Computed values

Compound; System; Method; Remark; Segregation energy from its most stable site in bulk Mo (negative if bound) (most stable site) [eV]
F solute at the bcc Mo Σ3 (110) twist boundary; 1.19 solute atoms/nm²; RPBE; the same calculation in r2SCAN missed its lab check; -0.53